Task: estimate the r²SCAN result for AlSi4C4N in No. 31.
Answer: ΔE_f -0.6 eV atom⁻¹

Q: What does r²SCAN give for Cs2Cu6S5 in No. 139?
A: The ΔE_f is -0.6 eV atom⁻¹.

Task: estimate the HSEsol result for BaCu2O4 in No. 74.
Answer: ΔE_f -1.2 eV atom⁻¹

Q: What does r2SCAN+rVV10 give for MgCd3Te4 in No. 121?
A: The ΔE_f is -0.6 eV atom⁻¹.

Q: What does r²SCAN give for Zr5Si6Se4 in No. 85?
A: The ΔE_f is -1.0 eV atom⁻¹.

Q: What does r²SCAN give for ZnBeSe2 in No. 31?
A: The ΔE_f is -0.9 eV atom⁻¹.

Q: What does PBEsol give for YMo4Ge2 in No. 58?
A: The ΔE_f is -0.3 eV atom⁻¹.

Experimentally, PtSn (NiAs type, P63/mmc) has a formation enthalpy of -117 kJ/mol (298 K).
Q: What does r²SCAN give for NiAs-type PtSn in No. 194 (spin-unpolarized)?
A: The ΔE_f is -0.6 eV atom⁻¹.

Q: What does r2SCAN+rVV10 give for BaPbTe2 in I41/amd?
A: The ΔE_f is -1.3 eV atom⁻¹.

As measured, NiS (millerite, R3m) has a formation enthalpy of -82 kJ/mol, or -0.425 eV/atom (298.15 K).
Task: estimate the r²SCAN result for nickel(II) sulfide (NiS) in No. 84.
Answer: ΔE_f -0.4 eV atom⁻¹

Q: What does r²SCAN give for AgGaSi3H2Br2Cl in No. 12?
A: The ΔE_f is -0.4 eV atom⁻¹.

Task: estimate the r²SCAN result for TmCuO2 in No. 194.
Answer: ΔE_f -2.7 eV atom⁻¹

Q: What does r²SCAN give for Zr4C2O in No. 12?
A: The ΔE_f is -1.4 eV atom⁻¹.

Task: estimate the PBEsol result for Sc5Al3 in No. 193.
Answer: ΔE_f -0.3 eV atom⁻¹

Q: What does r²SCAN give for BaCaZn2Ga2O7 in No. 33?
A: The ΔE_f is -2.3 eV atom⁻¹.

Task: estimate the r²SCAN result for Zr3As3Te in I-43m.
Answer: ΔE_f -1.2 eV atom⁻¹

Q: What does r²SCAN give for Hf6Os4Au3 in No. 139?
A: The ΔE_f is -0.6 eV atom⁻¹.

Q: What does r²SCAN give for KCuU2V2O12 in No. 7?
A: The ΔE_f is -2.7 eV atom⁻¹.

Task: estimate the r²SCAN result for BaCH4 in No. 62.
Answer: ΔE_f -0.3 eV atom⁻¹

Q: What does r2SCAN+U give for MnTiO4 in No. 14?
A: The ΔE_f is -2.5 eV atom⁻¹.

Measurements on Cu2SO4 (Fddd) find a formation enthalpy of -179.6 kcal/mol (298 K).
Q: What does r2SCAN+U+rVV10 give for Cu2SO4 in I41/amd?
A: The ΔE_f is -1.0 eV atom⁻¹.

Task: estimate the r2SCAN+rVV10 result for Ca3MoO6 in No. 14.
Answer: ΔE_f -3.0 eV atom⁻¹

Q: What does r²SCAN give for BaTi12Tc10Bi2 in P4/mmm?
A: The ΔE_f is -0.6 eV atom⁻¹.

Task: estimate the r²SCAN result for Y3As2O in No. 129.
Answer: ΔE_f -2.2 eV atom⁻¹